bismuth diselenide in R-3m, No. 166 was studied in DFT-LDA (remark: doubtful: it includes the strain energy of another functional's geometry), where its heat of formation equals -0.18 eV/atom.
Ca2Zn2S3Se in P3m1, No. 156 was studied in DFT-LDA, where its heat of formation equals -1.29 eV/atom.
PbMgS2 in Pmmn was studied in r2SCAN meta-GGA, where its heat of formation equals -1.07 eV/atom.
Within HSE06 hybrid DFT, Mg2ZnSe2Te in Cmc21, No. 36 is found to have a heat of formation of -1.11 eV/atom.
Within SCAN, CaAl2As2 in R-3m, No. 166 (remark: doubtful: it includes the strain energy of another functional's geometry) is found to have a heat of formation of -0.80 eV/atom.
Zr6RuRh in I4/mmm, No. 139 was studied in OFR2 (remark: doubtful: it includes the strain energy of another functional's geometry), where its heat of formation equals -0.35 eV/atom.
Within HSE06 hybrid DFT, Y2Co5P2 in P4/mmm, No. 123 (remark: doubtful: it includes the strain energy of another functional's geometry) is found to have a heat of formation of -0.46 eV/atom.
Hf2Ru3N5 in I4/mmm was studied in r2SCAN meta-GGA, where its heat of formation equals -0.52 eV/atom.
TiIrGe in P-6m2 was studied in OFR2, where its heat of formation equals -0.72 eV/atom.
Sr2CaSnO in P4/mmm was studied in BLYP, where its heat of formation equals -1.70 eV/atom.
C6H6INO in P21 was studied in rVV10, where its heat of formation equals -0.20 eV/atom.
Within r2SCAN meta-GGA, NaPbSeF in P4/nmm, No. 129 is found to have a heat of formation of -1.52 eV/atom.
Within r2SCAN+rVV10, W2Zr2S5Se3 in P3m1 is found to have a heat of formation of -1.06 eV/atom.
In the lab, VO2 (P21/c) shows a formation enthalpy of -715.5 kJ/mol, or -2.472 eV/atom (298 K). Within GGA-PBEsol, vanadium dioxide in Pa-3, No. 205 is found to have a heat of formation of -2.24 eV/atom.
Bi6O8Se in R-3, No. 148 was studied in WC (remark: doubtful: it includes the strain energy of another functional's geometry), where its heat of formation equals -1.11 eV/atom.
Mn2Fe3Ge in P63/mmc, No. 194 was studied in HSE06 hybrid DFT, where its heat of formation equals 0.00 eV/atom.
Ge3Si2C in P3m1, No. 156 was studied in GGA-PBEsol, where its heat of formation equals 0.39 eV/atom.
Within HSE06 hybrid DFT, Co2WSi3 in P-4m2, No. 115 (remark: doubtful: it includes the strain energy of another functional's geometry) is found to have a heat of formation of -0.20 eV/atom.
Within PET-OMat-S (machine-learned potential), Mn3Fe2Pd in P3m1, No. 156 (remark: not the ground state) is found to have a heat of formation of 0.08 eV/atom.
Within GGA-PBEsol, Ti4MnSe8 in C2/m is found to have a heat of formation of -1.09 eV/atom.
Within PET-OMAD-S (machine-learned potential), Mg2HgBN3 in I4/mmm, No. 139 is found to have a heat of formation of -0.32 eV/atom.
MoCu3 in Fm-3m, No. 225 was studied in PET-OMAD-S (machine-learned potential), where its heat of formation equals 0.33 eV/atom.
Hg4SSe2Te in P4mm, No. 99 was studied in PET-MAD-S 1.6 (machine-learned potential), where its heat of formation equals -0.07 eV/atom.
EuPt in P63/mmc, No. 194 was studied in r2SCAN meta-GGA, where its heat of formation equals -1.06 eV/atom.